DFT results

Compound	Space group	Case	Theory	Remark	Result	experiment
F⁻ production by DEA to gas-phase ReO2F2 with ReO2F as the neutral fragment	-	-	CCSD(T)//ωB97X-D3(BJ)	not checked against measurements; some of this molecule's thresholds have a large triples correction	thermochemical reaction threshold ΔE(0 K) 0.75 eV	-
ABC-type thermal Rh ALD on Rh(111) (A = Rh(cod)Cp, B = O2, C = H2)	-	doses: 10 Pa for 2 s then 100 Pa for 10 s then 100 Pa for 10 s, with 5 s purges, cod: 1,5-cyclooctadiene	a mean-field microkinetic model on r2SCAN+rVV10//rev-vdW-DF2 (worse than guessing on published processes)	this model missed its lab check; the model has no sink for the precursor's carbon, so any that stays limits growth; no sign that the precursor is stable; the slab's lower magnetic state isn't used	atomic layer deposition window, upper temperature (scanned 50–400 °C) 400 °C	-
WO(OH)* + H* → WO* + H2O* on W(110)	-	-	r2SCAN+rVV10//rev-vdW-DF2	this method puts whole depositions too far uphill	reaction energy relative to isolated adsorbed species, without coadsorbate interactions 2.29 eV	-
α-Ga2O3	R-3c, No. 167	gallium-site boron, 1×10²⁰ cm⁻³ neutral defects, B displaced from the lattice site after relaxation	r2SCAN + T-matrix and Boltzmann transport	this method missed its lab check; the change in the bonds probably reaches beyond the atoms calculated	lattice thermal conductivity perpendicular to the c axis at room temperature 13.6 W m⁻¹ K⁻¹; κph(300 K) along c 14.2 W m⁻¹ K⁻¹	-
amorphous Si3N4 with NH2 and NH surface densities of 4.3 and 4.3 nm⁻²	-	etch step (*N)2(*NH)Si(NH2) + HF(g) → (*N)2SiF(NH2)···*NH2 (HF adding across the Si-N back bond (to *NH), with a neighbouring group of the surface as the proton's relay), at the Si that starts bonded to N at 1.71, N at 1.71, N at 1.81 and N at 1.85 Å, 1.16 nm² cell	HSE06-D3(BJ)//r2SCAN+rVV10	not checked against measurements; one patch of a glass that a learned potential made; one site of one small amorphous model; the surface is metastable, as it has a lower form	ΔE_ads prior to reaction (< 0 when bound) -0.85 eV	-
threefold-coordinated Si with a dangling bond and three Si neighbours near the interface of SiO2 with Si0.75Ge0.25(001) pseudomorphically strained to Si	-	0.8 Å into the Si0.75Ge0.25 from interface 2, total charge 0, reaction: Si-H + H2O → Si-OH + H2	RPBE + transition-state theory with a kT/h prefactor	one path at one site in one model; not checked against measurements	log10(kf/s⁻¹) with zero-point energy correction at 125 °C 0.6; log10(kf/s⁻¹) with zero-point energy correction at 400 °C 5.8; log10 of the ZPE-corrected reverse rate constant in s⁻¹ at 125 °C -3.8; log10 of the ZPE-corrected reverse rate constant in s⁻¹ at 400 °C 3.3	-
*MoOCl → *MoO + *Cl on Mo5Si3(110) (Si-terminated)	-	-	rev-vdW-DF2	this method missed its lab check; no saddle, and the path may rise further	forward barrier on the proposed reaction coordinate, measured from the adsorbed reactant 0.19 eV	-
zincblende AlAs	F-43m, No. 216	arsenic-site tin, μi = μi(pure element) for every species	r2SCAN with HSE06 band edges	not checked against measurements	formation energy ΔEf with the Fermi level at the center of the bandgap 2.75 eV; favoured charge state with the Fermi energy at the middle of the band gap -1 e	-
Al-substituted rutile TiO2 (8-f.u. supercell, 2 Al_Ti, 1 oxygen vacancy)	-	monodomain (001) epilayer, -2% biaxial strain, most stable arrangement identified, sp. gr. Cm, ideal rutile crystal axes a ≤ b, constant-strain conditions at 0 K	LDA	the same calculation in r2SCAN+rVV10 missed its lab check; undoped rutile TiO2 comes out much too soft	minimum principal static relative permittivity 28.1; middle principal value of the diagonalised static permittivity tensor 40.7; maximum principal static relative permittivity 63.2	-
hydrolysis of the Ge–Si bond in the SiGe cluster model GeH(OH)2-SiH3 by H2O in aqueous solution	-	direct mechanism in pure water, no adduct, 3 extra explicit H2O	ωB97M-V/SMD//B3LYP-D4	this method missed its lab check; ωB97M-V's barriers for Ge and SiGe are far above those from measured etch rates	gas-phase electronic contribution to the activation free energy at 25 °C 147.3 kJ/mol; implicit solvation contribution to the free energy barrier at 25 °C -31.0 kJ/mol; zero-point energy contribution to the Gibbs free energy of activation at 25 °C 2.9 kJ/mol; thermal enthalpy part of the Gibbs energy barrier at 25 °C -3.5 kJ/mol; entropic component of the activation free energy (−TΔS, 25 °C) 49.5 kJ/mol	-
Si-I	-	substitutional platinum atom	r2SCAN with HSE06 band edges	not converged with the cell's size	E_ZPL (electron capture, initial charge +1) 0.68 eV	-
interstitial H atom in the vicinity of the a-Al2O3/a-InGaZn4O7 interface	-	amorphous InGaZn4O7 layer, 1.7 Å away from interface 2, bonded to 1 oxygen when the charge is +1 and to 2 zinc when it is -1	HSE06	one site in one model; one charge is only metastable; its depth differs with its charge; this method missed its lab check; includes rebonding	total mass-weighted displacement, +1/0 12.5 amu^½ Å	-
AlMeCl2 adsorbed on bare RuAl(110)	-	coverage 1.00 per nm², reacted: split into AlCH3Cl (on Ru) and Cl (on Al and Ru), 1 Al-Cl bond opened	vdW-DF2	the same calculation in r2SCAN+rVV10 missed its lab check; counts from the monomer, though the vapour can be largely dimers; other products may be lower	energy of reactive adsorption from the gas phase, negative for exothermic adsorption -1.27 eV	-
polar orthorhombic (Pca21) HfO2 with C on 6.25% of the cation sites	-	relaxed lattice parameters and positions (zero stress), one Hf30C2O64 SQS, no configurational averaging	HSE06 on r2SCAN+rVV10 geometries	not checked against measurements	computed VBM–CBM gap (counting any defect levels) 5.61 eV	-
amorphous InZnO_x (In/Zn = 1/2)	-	O atom (bonded to 2 In and 2 Zn at 1.96 to 2.46 Å), pristine structure from quench run 2	r²SCAN	such values missed their lab check; a learned potential made the glass	electric quadrupole coupling constant C_Q of the O-17 nucleus 3.44 MHz; electric field gradient asymmetry parameter 0.70	-
SiI4 adsorbed on amorphous Al2O3 with 7.2 OH per nm²	-	coverage 0.90 per nm², intact	RPBE-D3//r2SCAN+rVV10	not checked against measurements; one small patch, and a learned potential made the glass; the surface is metastable, as it has a lower form; at best metastable, as a reacted form is lower in r2SCAN+rVV10	Ead (negative values indicate attraction to the surface) -0.66 eV	-
the reaction AlH(CH3)Cl* → AlH(CH3)* + Cl* on Al-terminated Al3Ta(110)	-	-	RPBE//rev-vdW-DF2	-	forward activation barrier from the adsorbed reactant 0.36 eV; apparent activation barrier, referenced to the gas-phase reactant -0.97 eV	-
Si0.5Ge0.5(100)-(2×1), with one H on each dimer atom	-	O atom (in O2; bonded to O, and to Si of the surface) of reacted O3 (split into O (on Si) and O2 (on Ge and Si)), coverage 0.82 per nm²	HSE06 ΔSCF on r2SCAN+rVV10 geometries	one random arrangement of the alloy; other products may be lower; less sure, as electrons probably drifted into a level that the hole pulls down	O 1s BE (vs. E_vac of the adsorbate-free surface, one-point calibration to experiment) 537.00 eV	-
gas-phase reaction GaCl2(O2CH) → GaCl2 + O2CH	-	-	a collision-limit estimate on r2SCAN-D4//PBE0-D3(BJ)	not checked against measurements	log10 of an upper bound on the high-pressure rate constant in s⁻¹ at 200 °C -24.4; log10 of an upper bound on the high-pressure rate constant in s⁻¹ at 300 °C -16.7; log10 of an upper bound on the high-pressure rate constant in s⁻¹ at 400 °C -11.3	-
amorphous 1:2:1 indium-gallium-zinc oxide	-	O atom (of a hydroxyl; neighbours Zn at 2.06 Å (which has 4 O), In at 2.21 Å (5 O), In at 2.37 Å (5 O); H at 0.990 Å; 0.99 Å from the defect) at interstitial H (charge -1; as a hydroxyl; nearest metals Zn at 2.3 Å, Zn at 2.4 Å, Ga at 2.5 Å, In at 2.7 Å and In at 3.0 Å)	HSE06 on r2SCAN geometries	such values missed their lab check; a learned potential made the glass; metals trap two of the electrons, and in HSE06 such forms are almost never as stable as charge +1	electric quadrupole coupling constant C_Q of the O-17 nucleus -4.54 MHz; electric field gradient asymmetry parameter 0.62	-
2% biaxially tensile-strained free-standing ML 2H-MoS2 containing one Ta_Mo defect	-	-	rev-vdW-DF2	not checked against measurements	charge-neutral formation energy with respect to bcc tantalum and bcc molybdenum -0.51 eV	-
m-HfO2	-	oxygen-silicon pair (O_{i}–Si_{Hf}), charge +1, spin 1/2, about C1 symmetry, nucleus: O with 1 Si at 1.77 Å and 2 Hf at 2.08 to 2.18 Å, 2.28 Å from the atom with the most spin	r2SCAN on HSE06 geometries	in a test radical the isotropic part was over 25% off the all-electron value	isotropic ¹⁷O HFCC -21.5 MHz; anisotropic ¹⁷O hyperfine coupling constant b (A∥ = a + 2b) -18.7 MHz	-
the gas-phase ion-pair formation e⁻ + AlCl(OtBu) → Al(OtBu)⁺ + Cl⁻ + e⁻	-	-	B2GP-PLYP-D3(BJ)//ωB97X-D3(BJ)	not checked against measurements	thermochemical reaction threshold ΔE(0 K) 7.87 eV	-
Ru_5 cluster on the bare WC(0001) surface with W as the outermost layer	-	lowest-lying isomer found, unreacted with the support	RPBE	the same calculation in r2SCAN+rVV10 missed its lab check	cluster binding energy per atom vs. separated adatoms on the surface (positive = bound) 0.23 eV; energy per atom above the bulk-metal reference 0.20 eV; Eb = (E_slab + n E_atom − E_cluster/slab)/n 5.77 eV; energy required to break up into separate 3- and 2-atom clusters on the surface 0.59 eV	-
gas-phase dissociation BCl3(NHMe2)⁻ (in loosely held pieces) → BCl2(NHMe2) + Cl⁻	-	-	ωB97M-V//ωB97X-D3(BJ)	not checked against measurements; the ion is at best metastable; a dipole-bound anion wouldn't show in this basis	0 K dissociation energy 0.88 eV	-
tetragonal (P42/nmc) ZrO2 with Sc on 18.8% of the cation sites and compensating vacancies on 4.69% of the O sites	-	stress-free, one quasi-random Zr26Sc6O61 cell	r2SCAN+rVV10	not checked against measurements	shortest pseudocubic lattice parameter 5.075 Å; intermediate pseudocubic lattice constant 5.077 Å; maximum pseudocubic lattice parameter 5.102 Å	-
isolated neutral V–Ni diatomic system	-	lowest-lying state found, unrestricted orbitals	scalar-relativistic r2SCAN	-	net unpaired electron count at an internuclear distance of 0.7 Å 3; net unpaired electron count at an internuclear distance of 0.8 Å 3; net unpaired electron count at an internuclear distance of 0.9 Å 3; net unpaired electron count at an internuclear distance of 1 Å 3; net unpaired electron count at an internuclear distance of 1.1 Å 3; net unpaired electron count at an internuclear distance of 1.2 Å 3	-
amorphous 5:1:6 indium-gallium-zinc oxide	-	In atom (neighbours O at 2.07, 2.10, 2.14 and 2.14 Å; nearest metal Zn at 3.01 Å; 2.26 Å from the defect) at an O vacancy (charge +1; the missing O was bonded to 3 In and 1 Zn; nearest metals Zn at 1.8 Å, In at 2.3 Å, In at 2.5 Å, In at 2.8 Å and In at 2.9 Å)	LAK on r2SCAN geometries	a learned potential made the glass; it may ionize in a larger cell; this form is never the stable one in HSE06	local s spin magnetization inside the PAW sphere 0.040 electrons; spin-up minus spin-down p occupancy of the atom's PAW sphere 0.038 electrons; d-orbital spin population in the atom's PAW sphere 0.011 electrons	-
amorphous GaZnO_x (Ga/Zn = 2/1)	-	O atom (bonded to 2 Ga and 1 Zn at 1.81 to 2.00 Å), pristine structure from quench run 1	LAK on r2SCAN geometries	such values missed their lab check; a learned potential made the glass	electric quadrupole coupling constant C_Q of the O-17 nucleus 4.86 MHz	-
gaseous Ge(dmamp)	-	name: (1-dimethylamino-2-methyl-2-propoxo)germanium	binary-encounter-Bethe (BEB) theory on Hartree-Fock orbitals with an ωB97M-V threshold	not checked against measurements	kiz (Maxwellian, Te = 2 eV) 2.7e-15 m³/s; kiz (Maxwellian, Te = 3 eV) 1e-14 m³/s; kiz (Maxwellian, Te = 5 eV) 4.1e-14 m³/s; kiz (Maxwellian, Te = 10 eV) 1.7e-13 m³/s	-
KAu3Sn3	Pmmn, No. 59	r2SCAN-relaxed structure, a < b < c	HSE06 + Boltzmann transport with a constant mean free path	the same calculation in r2SCAN missed its lab check	ordinary RH at 295 K (H ∥ a, low-field limit, negative if electron-like) -0.293 ×10⁻¹⁰ m³/C; ordinary low-field Hall coefficient RH for B ∥ b at 295 K (negative for electrons) -2.56 ×10⁻¹⁰ m³/C; ordinary part of the weak-field Hall coefficient at 295 K for H//c (RH < 0 if electron-like) -0.867 ×10⁻¹⁰ m³/C; ordinary Hall coefficient R0 in the weak-field limit at 295 K, averaged over directions (negative for electron-like carriers) -1.24 ×10⁻¹⁰ m³/C	-
4H-SiC	-	silicon-site titanium, ground-state configuration in each charge state	HSE06	not checked against measurements	(0/1−) acceptor level above the valence band 3.01 eV; pressure coefficient of ε(0/-1) − EV 15 meV/GPa; ∂(E_CBM − ε(0/-1))/∂P -12 meV/GPa	SiC (4H, P63mc): defect level below the conduction band = 0.16 eV (for Ti, acceptor, cubic site)